Compound  Symmetry  System  Theory  Remark  Result
alpha-SnO  P4/nmm  Ta on Sn's site  r²SCAN+rVV10 with HSE06 band edges  a further charge may be stable; a charge may not be stable; this method missed its lab check  most positive stable charge 2 e
zinc-blende GaP  -  Ga-site Mo  DD-RSH-CAM  -  most positive stable charge 1 e; minimum stable charge state -1 e
luzonite Ga3AlAs4  P-43m  Zn on Al's site, an ordered alloy  r²SCAN with HSE06 band edges  this method missed its lab check  most positive stable charge 0.00 e; minimum stable charge state -1 e
B1 MgO  -  Ag in an interstitial position  hybrid DFT (HSE06)  a lower state may be missing; a charge may not be stable; the carriers may be the host's own; this method missed its lab check  most positive stable charge 3 e